Simulation summary

W(110) (clean surface), surface W atom (bonded to 2 H and 10 W; level with the adsorbate-free surface's top heavy atom) beside reacted H2Se (split into Se (on W) and 2 × H (on W)), coverage 0.88 per nm²
functional: r²SCAN ΔSCF on r²SCAN+rVV10 geometries
remark: its lab check passed, but had no case like this; other products may be lower
BE(W 4f7/2) relative to the Fermi edge with single-line experimental calibration: 31.28 eV
XPS chemical shift of W 4f7/2 from the substrate component: -0.12 eV
W 4f7/2 initial-state shift vs. the substrate line: 0.07 eV
final-state (screening) contribution to the W 4f7/2 binding energy shift from the substrate line: -0.19 eV